Computed values

With r2SCAN+rVV10, we obtain for B2 AlCo a mean atomic volume of 11.2 A^3/atom.